DFT results

Within PBEsol, a 6-atom Rh cluster on θ-TaN(0001), with a full layer of NH in the places of the next N (lowest form found, unreacted with the surface) (remark: the same calculation in r2SCAN+rVV10 missed its lab check; includes a change of depth between the clusters; rests on an intact structure that is metastable against reacting with the surface; an idealized termination) is found to have an energy required to break up into separate 3- and 3-atom clusters on the surface of -1.59 eV.